DFT results

We ran r2SCAN meta-GGA on ZrRuIr2 [P4/mmm] and found that its mass density is 15.50 g/cm3, its nearest-neighbor distance averaged over all atoms is 2.794 Å, its unit cell dimension a is 3.958 Å, its length of lattice vector c is 3.944 Å and its average nearest-neighbor distance at the 12-coordinate Zr site is 2.796 Å.

We ran DFT (PBEsol) on BaGa2Zn [#63] and found that its mass density is 6.340 g/cm3, its nearest-neighbor distance averaged over all atoms is 2.768 Å, its unit cell dimension a is 4.978 Å, its b-axis length is 10.80 Å, its length of lattice vector c is 6.667 Å and its average nearest-neighbor distance at the 17-coordinate Ba site is 3.470 Å.

We ran DFT (PBEsol) on Sr2CdGeN [P21/m] and found that its mass density is 5.130 g/cm3, its nearest-neighbor distance averaged over all atoms is 2.414 Å, its unit cell dimension a is 7.527 Å, its b-axis length is 3.787 Å, its length of lattice vector c is 8.948 Å and its lattice parameter β (conventional cell) is 108.2 °.

When PdSn [#191] is calculated with r2SCAN meta-GGA, the mass density is 9.075 g/cm3, the nearest-neighbor distance averaged over all atoms is 2.772 Å, the unit cell dimension a is 5.666 Å, the length of lattice vector c is 4.445 Å and the average nearest-neighbor distance at the 10-coordinate Pd site is 2.804 Å.

When CrAl5 [P-62m] is calculated with DFT (PBEsol), the mass density is 3.532 g/cm3, the nearest-neighbor distance averaged over all atoms is 2.669 Å, the unit cell dimension a is 4.740 Å, the length of lattice vector c is 4.516 Å and the average nearest-neighbor distance at the 12-coordinate Cr site is 2.726 Å.

We ran r2SCAN meta-GGA on Pt3Sb2Zn [#63] and found that its mass density is 12.76 g/cm3, its nearest-neighbor distance averaged over all atoms is 2.666 Å, its unit cell dimension a is 12.13 Å, its b-axis length is 6.988 Å, its length of lattice vector c is 5.492 Å and its average nearest-neighbor distance at the 6-coordinate Zn site is 2.682 Å.

When AgCuNiSn [Pmmm] is calculated with r2SCAN meta-GGA, the mass density is 9.686 g/cm3, the nearest-neighbor distance averaged over all atoms is 2.663 Å, the unit cell dimension a is 3.469 Å, the b-axis length is 4.040 Å, the length of lattice vector c is 4.266 Å and the average nearest-neighbor distance at the 12-coordinate Ni site is 2.783 Å.

When Al2CoSr [#11] is calculated with r2SCAN meta-GGA, the mass density is 4.007 g/cm3, the nearest-neighbor distance averaged over all atoms is 2.602 Å, the unit cell dimension a is 4.099 Å, the b-axis length is 7.120 Å, the length of lattice vector c is 6.051 Å and the lattice parameter β (conventional cell) is 109.7 °.

We ran DFT (PBEsol) on Cs2F6NaZn [#225] and found that its mass density is 4.753 g/cm3, its nearest-neighbor distance averaged over all atoms is 2.231 Å, its unit cell dimension a is 8.681 Å and its average nearest-neighbor distance at the 12-coordinate Cs site is 3.076 Å.

When O8TiW2 [#164] is calculated with HSE06+D3, the mass density is 5.301 g/cm3, the nearest-neighbor distance averaged over all atoms is 1.779 Å, the unit cell dimension a is 5.651 Å, the length of lattice vector c is 6.157 Å and the average nearest-neighbor distance at the 6-coordinate Ti site is 1.930 Å.

When Ag12BiIn3 [#229] is calculated with r2SCAN meta-GGA, the mass density is 10.13 g/cm3, the nearest-neighbor distance averaged over all atoms is 2.946 Å, the unit cell dimension a is 8.460 Å and the average nearest-neighbor distance at the 12-coordinate Bi site is 3.043 Å.

When Lu3Ru2Zn4 [#12] is calculated with r2SCAN meta-GGA, the mass density is 10.17 g/cm3, the nearest-neighbor distance averaged over all atoms is 2.673 Å, the unit cell dimension a is 10.11 Å, the b-axis length is 4.213 Å, the length of lattice vector c is 8.614 Å and the lattice parameter β (conventional cell) is 118.3 °.

We ran DFT (PBEsol) on Ag2S2SnTe2Zn [#1] and found that its mass density is 5.622 g/cm3, its nearest-neighbor distance averaged over all atoms is 2.460 Å, its unit cell dimension a is 7.380 Å, its b-axis length is 7.463 Å and its length of lattice vector c is 8.225 Å.

We ran r2SCAN meta-GGA on Cu4P3Sr [#123] and found that its mass density is 5.883 g/cm3, its nearest-neighbor distance averaged over all atoms is 2.462 Å, its unit cell dimension a is 4.072 Å, its length of lattice vector c is 7.402 Å and its average nearest-neighbor distance at the 4-coordinate Cu site is 2.403 Å.

We ran r2SCAN meta-GGA on Al6Ga2Mn [#174] and found that its mass density is 4.208 g/cm3 and its nearest-neighbor distance averaged over all atoms is 2.526 Å.

When AgAl3NiPtZr3 [#189] is calculated with r2SCAN meta-GGA, the mass density is 7.567 g/cm3, the nearest-neighbor distance averaged over all atoms is 2.630 Å, the unit cell dimension a is 6.949 Å and the length of lattice vector c is 7.516 Å.

We ran DFT (PBEsol) on AgIr7 [#42] and found that its mass density is 21.00 g/cm3, its nearest-neighbor distance averaged over all atoms is 2.688 Å, its unit cell dimension a is 5.480 Å, its b-axis length is 8.829 Å, its length of lattice vector c is 9.502 Å and its average nearest-neighbor distance at the 12-coordinate Ir site is 2.728 Å.

We ran rVV10 on I3N3W2 [#6] and found that its mass density is 6.723 g/cm3, its nearest-neighbor distance averaged over all atoms is 2.351 Å, its unit cell dimension a is 4.967 Å, its b-axis length is 3.176 Å, its length of lattice vector c is 12.39 Å and its lattice parameter β (conventional cell) is 92.46 °.

We ran r2SCAN meta-GGA on Br3CsTa [#194] and found that its mass density is 5.747 g/cm3, its nearest-neighbor distance averaged over all atoms is 2.903 Å, its unit cell dimension a is 8.252 Å, its length of lattice vector c is 5.424 Å and its average nearest-neighbor distance at the 2-coordinate Br site is 2.728 Å.

When Be2Ta [#227] is calculated with DFT (PBEsol), the mass density is 9.732 g/cm3, the nearest-neighbor distance averaged over all atoms is 2.421 Å, the unit cell dimension a is 6.476 Å and the average nearest-neighbor distance at the 6-coordinate Be site is 2.290 Å. Experiment gives it a density of 9.577 g/cm³ (X-ray density) and a = 6.51 Å (MgCu2 type).

When Bi2SSb [#166] is calculated with r2SCAN meta-GGA, the mass density is 8.304 g/cm3, the nearest-neighbor distance averaged over all atoms is 3.035 Å, the unit cell dimension a is 4.480 Å, the length of lattice vector c is 19.74 Å and the average nearest-neighbor distance at the 6-coordinate Sb site is 3.129 Å.

When Nb [#229] (uniaxially strained by -1% along [001]) is calculated with r2SCAN meta-GGA, the mass density is 8.573 g/cm3, the nearest-neighbor distance averaged over all atoms is 2.859 Å, the distance from niobium to the closest atom in its first coordination shell is 2.859 Å, the d_max from Nb to its first coordination shell is 2.859 Å and the mean transverse strain ε_trans is 0.371 %. In the lab, unstrained Nb (Im-3m) shows a density of 8.55 g/cm³ (annealed sheet).

When Co3NiRu3 [#107] is calculated with DFT (PBEsol), the mass density is 10.95 g/cm3, the nearest-neighbor distance averaged over all atoms is 2.487 Å, the unit cell dimension a is 2.579 Å, the length of lattice vector c is 24.56 Å and the average distance from the Ru site to the atoms in its nearest-neighbour shell is 2.683 Å.

We ran DFT (PBEsol) on YFeGa5 [P4/mmm] and found that its mass density is 6.993 g/cm3, its nearest-neighbor distance averaged over all atoms is 2.582 Å, its unit cell dimension a is 4.161 Å, its length of lattice vector c is 6.766 Å and its average nearest-neighbor distance at the 14-coordinate Y site is 3.018 Å.

We ran r2SCAN meta-GGA on ZrTa7C4 [Pm] and found that its mass density is 13.74 g/cm3, its nearest-neighbor distance averaged over all atoms is 2.184 Å, its unit cell dimension a is 4.988 Å, its b-axis length is 3.110 Å, its length of lattice vector c is 10.95 Å and its lattice parameter β (conventional cell) is 90.00 °.

When Ag2CoNi [#187] is calculated with r2SCAN meta-GGA, the mass density is 9.778 g/cm3, the nearest-neighbor distance averaged over all atoms is 2.692 Å, the unit cell dimension a is 2.692 Å, the length of lattice vector c is 18.04 Å and the average nearest-neighbor distance at the 12-coordinate Ag site is 2.716 Å.

We ran r2SCAN meta-GGA on CdCu2S4Si [#5] and found that its mass density is 4.281 g/cm3 and its nearest-neighbor distance averaged over all atoms is 2.239 Å. In experiments on CdCu2S4Si (wurtz-stannite, Pmn21), the density is 4.258 g/cm³ (300 K, X-ray).

We ran DFT (PBEsol) on Ag3La4Rh [#25] and found that its mass density is 7.760 g/cm3, its nearest-neighbor distance averaged over all atoms is 2.932 Å, its unit cell dimension a is 3.980 Å, its b-axis length is 4.797 Å, its length of lattice vector c is 11.01 Å and its average distance from the Ag site to the atoms in its nearest-neighbour shell is 3.051 Å.

When BiTaTi2Zr4 [#38] is calculated with r2SCAN meta-GGA, the mass density is 8.350 g/cm3, the nearest-neighbor distance averaged over all atoms is 2.916 Å, the unit cell dimension a is 4.847 Å, the b-axis length is 6.795 Å, the length of lattice vector c is 10.27 Å and the average nearest-neighbor distance at the 14-coordinate Ta site is 3.228 Å.

We ran r2SCAN meta-GGA on Mo2Ta3W6 [#12] and found that its mass density is 17.00 g/cm3, its nearest-neighbor distance averaged over all atoms is 2.750 Å, its unit cell dimension a is 28.72 Å, its b-axis length is 4.506 Å, its length of lattice vector c is 2.780 Å and its lattice parameter β (conventional cell) is 93.67 °.

When PtAu5 [P2/m] is calculated with DFT (PBEsol), the mass density is 19.35 g/cm3, the nearest-neighbor distance averaged over all atoms is 2.849 Å, the unit cell dimension a is 4.117 Å, the b-axis length is 4.092 Å, the length of lattice vector c is 6.339 Å and the lattice parameter β (conventional cell) is 108.5 °.

We ran r2SCAN meta-GGA on Cd8Se5STe2 [F222] and found that its mass density is 6.819 g/cm3, its nearest-neighbor distance averaged over all atoms is 2.816 Å, its unit cell dimension a is 8.172 Å, its b-axis length is 11.52 Å, its length of lattice vector c is 16.36 Å and its average nearest-neighbor distance at the 6-coordinate Cd site is 2.889 Å.